When the initial uptake of bis(cyclopentadienyl)dimethylhafnium with no inhibitor on bare Cu(111) versus β-Si3N4(0001) with 6.0 OH and 6.0 NH per nm² (precursor at 10 Pa) is calculated with transition-state theory on rev-vdW-DF2//r2SCAN+rVV10 (no better than guessing on published processes) (remark: this method missed its lab check on sticking probabilities; first steps on ideal surfaces, not a film's selectivity; the limits are for a further step that takes 1 s or no time; the slab has a lower form; this approach missed its lab check on selectivity; uptake on Cu(111) may be too high), the lower-bound log₁₀ uptake-rate ratio, Cu(111)/hydroxylated Si3N4, at 150 °C is -7.1, the lower-bound log₁₀ uptake-rate ratio, Cu(111)/hydroxylated Si3N4, at 250 °C is -5.5, the lower-bound log₁₀ uptake-rate ratio, Cu(111)/hydroxylated Si3N4, at 350 °C is -4.4, the upper limit of log10 of the uptake rate on Cu(111) over that on hydroxylated Si3N4 at 150 °C is -3.4, the upper limit of log10 of the uptake rate on Cu(111) over that on hydroxylated Si3N4 at 250 °C is -2.8 and the upper limit of log10 of the uptake rate on Cu(111) over that on hydroxylated Si3N4 at 350 °C is -2.3.